| Compound | Symmetry | Theory | Reflectance at a wavelength of 450 nm [%] | Reflectance at a wavelength of 550 nm [%] | Reflectance at a wavelength of 633 nm [%] | Reflectance at a wavelength of 650 nm [%] |
|---|---|---|---|---|---|---|
| Pt2NiGe | I4/mcm | r2SCAN meta-GGA | 60 | 67 | 65 | 64 |
| L10 FePt | P4/mmm | r2SCAN meta-GGA | 59 | 61 | 57 | 56 |
| Zr6SnBi2 | P-62m | r2SCAN meta-GGA | 37 | 46 | 63 | 64 |
| Fe3Al | I4/mmm | r2SCAN meta-GGA | 51 | 55 | 55 | 54 |